DFT results

When the nitrogen–nitrogen complex (NO–NO) in α-quartz silica (charge +1, spin 1/2, about C1 symmetry, nucleus: Si with 3 O at 1.59 to 1.62 Å and 1 N at 1.87 Å, 1.87 Å from the atom with the most spin) is calculated with DD-PBE0 on HSE06 geometries, the spin density integrated over the atom's Voronoi cell is 0.006 electrons.